Crystal, Space group, Case, Functional, Remark, Result
zincblende silicon carbide, -, "carbon-aluminum pair (C_Si–Al_Si), 3C polytype, charge 0, spin 1/2, about Cs symmetry, nucleus: C with 1 C at 1.59 Å, 2 Si at 1.94 Å and 1 Al at 2.19 Å, with the most spin", r2SCAN on HSE06 geometries, in a test radical the isotropic part was over 25% off the all-electron value, carbon-13 contact hyperfine coupling 68.9 MHz; ¹³C anisotropic hyperfine parameter b (A∥ = a + 2b) 38.9 MHz
C, Fd-3m, "In on C's site, charge 0, spin 1/2, about C3v symmetry, nucleus: C with 4 C at 1.49 to 1.56 Å, 1.49 Å from the atom with the most spin, mean of 3 alike", PBEsol on HSE06 geometries, -, carbon-13 contact hyperfine coupling -10.9 MHz; ¹³C anisotropic hyperfine parameter b (A∥ = a + 2b) 2.38 MHz; integrated spin magnetization in the atom's Voronoi volume 0.013 electrons